Computed values

Q: What does r²SCAN give for Y4SiSe3 (Cmmm)?
A: The colour parameter L* is 60, the CIELAB a* is -3, the CIELAB yellow-blue coordinate b* is 3 and the colour coordinate C* (CIELAB) is 4.

Task: estimate the r²SCAN result for Cs3SrCd2F9 (#164).
Answer: minimum Cd–F interatomic distance 2.22 Å, minimum Sr–F interatomic distance 2.38 Å and minimum Cs–F interatomic distance 3.19 Å

Task: estimate the r²SCAN result for BaIrZnIn2 (#123).
Answer: Ba-5d N(E_F) per eV per Ba atom 1.29, Ir-5d N(E_F) per eV per Ir atom 0.65, Zn-3d N(E_F) per eV per Zn atom 0.007, In-5s N(E_F) per eV per In atom 0.020 and In-5p N(E_F) per eV per In atom 0.41

Task: estimate the r2SCAN+U result for K3CeV2O8 (P-3m1).
Answer: E_form -2.7 eV/atom